Calculated properties

1. BaSrPt2O6 [P-6m2]: r2SCAN volume 14.8 Å^3/atom
2. V3Cu3Sn2 [P-6m2], on the lattice of Mn3Cu3Sn2: PBE DOS(E_F) 0.797 states/eV per atom
3. SnGeO4, sheet, +0.8% uniaxial strain along a shortest lattice vector: rigid-ion Morse (force field) minimum optical phonon frequency ω_min at the Γ point (imaginary modes negative) 123.2 cm^-1
4. CuAu-ordered GaAlN2: GW (G0W0@PBE) theoretical band-gap energy 4.31 eV